DFT results

PbCd2STe2 (Imm2); DFT-r2SCAN; atomic volume 35 Å³/atom
ScIrCoGe (F-43m), on the lattice of ScIrCoSn; DFT-r2SCAN; compression modulus 98 GPa
O8 Sb2 Sr3 (R$\bar{3}$m), +2% biaxial strain in the (0001) plane; DFT-r2SCAN; out-of-plane strain normal to (0001) -1.182 %
intermetallic Mg$_2$Ir$_2$Ga$_3$ (C2/m), +2.4% biaxial strain in the (001) plane, other dimensions held; DFT-r2SCAN; average nearest-neighbour interatomic distance 2.598 angstrom; d$_{min}$(Mg–first shell) 2.798 angstrom; distance from Mg to its farthest first-shell neighbor 3.455 angstrom
TaNbS4 (Cm); r2SCAN+D3(BJ); formation energy -1.3 eV atom⁻¹
intermetallic NbCu$_2$ (Cmcm), on the lattice of VCu2; DFT-PBEsol; N(E) within ~0.4 eV of E$_F$ 0.650 states/eV per atom
Sr2CoN2O8 (C2/m), at 2 GPa; DFT-r2SCAN (remark: doubtful: the cells may be in different spin or electronic states, so their differences needn't come from the stated change); atomic volume 13 Å³/atom
titanium ruthenium silicide TiRuSi (Pnma), -3% biaxial strain in the (001) plane; r2SCAN+SOC; N(E) within ~0.4 eV of E$_F$ 0.447 states/eV per atom
Al2 Ge1 Se1 (I$\bar{4}$2d), -0.8% biaxial strain in the (001) plane; DFT (LDA); electron band mass 0.33 m0
Cd6 S2 Se5 Zn1 (R3m), -3.6% biaxial strain in the (0001) plane; PET-OMat-S (machine-learned potential); strain energy per atom 20.03 meV atom⁻¹; average of the two in-plane principal stresses (tension taken as positive) -3.280 GPa
niobium cobalt silicide Nb$_2$Co$_4$Si$_3$ (P$\bar{3}$m1), on the lattice of Nb2Co4Al3; DFT (LDA) (remark: doubtful: this method may have relaxed the cell to another structure than the given one); net magnetic moment μ 0.1 μB per atom
Ni5GaP (P4/mmm); MACE-MPA-0 (machine-learned potential); atomic volume 12 Å³/atom
Al4 As3 In3 P4 (R3m); DFT-r2SCAN; electron band mass 0.36 m0
thorium manganese silicide ThMn$_2$Si$_2$ (I4/mmm), spins parallel; DFT-r2SCAN; N(E) within ~0.4 eV of E$_F$ 0.555 states/eV per atom; spin polarization ratio near the Fermi energy -11.69 %; largest single-site spin moment (m$_{max}$) 2.398 Bohr magnetons [experiment: ThMn2Si2 (tetragonal, I4/mmm): ordered moment = 1.75 μB (for Mn)]
LiSc4Co2 (R-3m); DFT-r2SCAN (remark: doubtful: it relaxed to a cell whose proportions differ from the given one's by over 8%; without LO-TO splitting); ω$_{max}$(Γ) 439 cm-1
intermetallic Cr$_3$Pt (Pm$\bar{3}$m); SevenNet-l3i5 (machine-learned potential); longitudinal sound velocity v$_l$ (polycrystalline) 5.682 km s⁻¹; aggregate shear-wave velocity V$_S$ 2.630 km s⁻¹; Debye temperature from elastic constants 376.2 K
As1 H4 Tl1 (C2); DFT-PBEsol (remark: doubtful); hole conductivity effective mass (directional harmonic mean) 0.434 m0
Ta4Pd (I4/m); DFT-r2SCAN; N(E) within ~0.2 eV of E$_F$ 0.840 states/eV per atom
intermetallic ZrAuCuIn (F$\bar{4}$3m), on the lattice of ZrRhCuIn; DFT-PBEsol; calculated band gap 0.0 eV
TiAl2 (I41/amd), -2.4% biaxial strain in the (100) plane; MACE-MPA-0 (machine-learned potential); strain energy per atom 11.76 meV atom⁻¹; average of the two in-plane principal stresses (tension taken as positive) -5.173 GPa
lead tin titanium oxide Pb$_2$SnTiO$_6$ (Fm$\bar{3}$m), +0.75% biaxial strain in the (001) plane; DFT-r2SCAN; density ρ 8.633 g cm⁻³; average nearest-neighbour interatomic distance 2.147 angstrom; d$_{min}$(O–first shell) 1.947 angstrom; distance from O to its farthest first-shell neighbor 2.064 angstrom; out-of-plane strain normal to (001) -0.570 %
intermetallic Fe$_3$CoMnNi (P4mm); PET-OMat-S (machine-learned potential); compression modulus 180 GPa
Mg2Zn3S3Te2 (R3m); DFT-HSE06; atomic volume 25 Å³/atom
scandium ruthenium antimonide ScRu$_2$Sb$_2$ (I4/mmm); PBEsol+DMFT; max. long-lived d moment (PM state) 0.055 Bohr magnetons; largest instantaneous d-shell magnetic moment 1.418 Bohr magnetons; quasiparticle mass enhancement 1.087
vanadium molybdenum silicide V$_2$MoSi$_2$ (P4/mbm); BEEF-vdW; atomic volume 14 Å³/atom
intermetallic Ti$_2$PtAl$_3$ (Cmmm), +3% shear strain between [100] and [010]; PBEsol+DMFT; max. long-lived d moment (PM state) 0.280 Bohr magnetons; largest instantaneous d-shell magnetic moment 1.648 Bohr magnetons; quasiparticle mass enhancement 1.240
intermetallic Ti$_2$Mo$_8$AlNi (P$\bar{1}$); EAM (force field); lowest zone-center optical phonon frequency (negative if imaginary) 130.5 cm-1
C2 Cr1 Mo3 N2 (P$\bar{6}$m2); revTPSS; formation energy -0.3 eV atom⁻¹
B2 In1 N4 Sc1 (I$\bar{4}$2m); DFT-HSE06; density ρ 5.103 g cm⁻³; average nearest-neighbour interatomic distance 1.767 angstrom; a-axis lattice constant 4.078 angstrom; lattice parameter c 9.292 angstrom; ⟨d⟩ from the Sc site to its 4 NNs 2.045 angstrom
bismuth sulfide Bi$_2$S$_3$ (P2$_1$/m), on the lattice of Bi2Se3; DFT-HSE06; strong-absorption onset (α = 10 μm⁻¹) 2.470 eV; reflectivity at 589 nm 33.97 %; n at 589 nm 3.790; imaginary part of the refractive index at 589 nm 0.131; n at 193 nm 0.983; imaginary part of the refractive index at 193 nm 1.591
Ni2In3 (P-3m1), +1.5% uniaxial strain along [11-20], other dimensions held; v2-sregTM; calculated band gap 0.0 eV
Sr2PtO2F2 (I4/mmm); SevenNet-l3i5 (machine-learned potential); atomic volume 16 Å³/atom